Simulation summary

crystal	symmetry	case	functional	hole conductivity effective mass (directional harmonic mean) [m_e]	experiment
3C-SiC	F-43m	under biaxial strain of +4.5% in the (110) plane, other dimensions fixed	GLLB-SC	0.484	unstrained SiC (3C, F-43m): hole mass = 0.45 m_e